amorphous Ga-Zn oxide (Ga:Zn = 5:1), O atom (bonded to 2 Ga and 2 Zn; to 2 Ga and 1 Zn without the defect; 3.17 Å from the defect) at an O vacancy with one H 3.9 Å away (charge +1; as H on metal; the missing O was bonded to 3 Ga; the metals nearest to the vacant site are Ga at 1.8 Å, Ga at 2.1 Å, Ga at 2.4 Å, Ga at 2.9 Å and Ga at 3.2 Å) / r2SCAN (remark: not checked against measurements; a learned potential made the glass; without the cell's charged background, about 0.2 eV higher per unit of positive charge; with the core hole its sign may differ) / initial-state O 1s binding-energy shift (relative to its element's mean in the defect-free film) -0.33 eV / initial-state O 1s binding-energy shift (relative to the same atom without the defect) -0.17 eV
amorphous indium gallium zinc oxide with an atomic ratio of In:Ga:Zn = 2:1:3, O atom (bonded to 2 In and 1 Ga; 2.47 Å from the defect) at an O vacancy holding two H (charge 0; as two H on metals; the missing O was bonded to 3 In and 1 Zn; nearest metals In at 2.0 Å, Zn at 2.3 Å, In at 2.5 Å, In at 2.5 Å and Zn at 2.6 Å) / r2SCAN (remark: not checked against measurements; a learned potential made the glass; with the core hole its sign may differ) / initial-state O 1s binding-energy shift (relative to its element's mean in the defect-free film) 0.06 eV / initial-state O 1s binding-energy shift (relative to the same atom without the defect) 0.01 eV
amorphous InGaZnO4, O atom (bonded to 2 In and 1 Ga; 2.86 Å from the defect) at an O vacancy with one H 4.1 Å away (charge -1; as H on metal; the missing O was bonded to 2 Ga and 1 Zn; the metals nearest to the vacant site are In at 2.0 Å, In at 2.1 Å, In at 2.4 Å, Ga at 2.8 Å and Ga at 3.5 Å) / r2SCAN (remark: not checked against measurements; a learned potential made the glass; it may ionize in a larger cell; metals trap two of the electrons, and in HSE06 such forms are almost never as stable as charge +1; without the cell's charged background, about 0.2 eV higher per unit of positive charge; with the core hole its sign may differ) / initial-state O 1s binding-energy shift (relative to its element's mean in the defect-free film) -0.58 eV / initial-state O 1s binding-energy shift (relative to the same atom without the defect) -0.06 eV